DFT results

DFT (PBEsol) run on Hg₄STe₃ in P-43m, No. 215 finished: highest zone-centre vibration of the computed cell = 217.6 cm⁻¹, energy of mixing from HgTe and HgS in the F-43m structure = 22.43 meV/atom
DFT-LDA run on ScSbSTe2 in Cm finished: calculated band gap = 0.00 eV